DFT results

formula & space group & system & method & result \\
\hline
monoclinic Cs₃RbAuI₂Cl & Pm & - & AK13 & average electronic part of the relative permittivity 2.481; orientationally averaged refractive index in the long-wavelength limit 1.575 \\
cubic ordered Si₀.₃₇₅Ge₀.₆₂₅ & P4̄3m & - & r2SCAN & ρ_calc 4.285 g/cm3; mean distance to the closest neighbouring atom 2.410 angstrom; lattice constant a 5.576 angstrom; Ge–neighbour distance averaged over the 4 closest atoms 2.420 angstrom; Si–neighbour distance averaged over the 4 closest atoms 2.406 angstrom \\
tetragonal MnFeZn₄ & P4/mmm & +0.8% uniaxial strain parallel to [100] & PBEsol & net magnetization 0.80 μB/atom \\
rhombohedral LiScAlBiO₆ & R3 & under uniaxial strain of +3% in the [11̄00] direction, other dimensions fixed & HSE06 & theoretical smallest direct gap 2.663 eV \\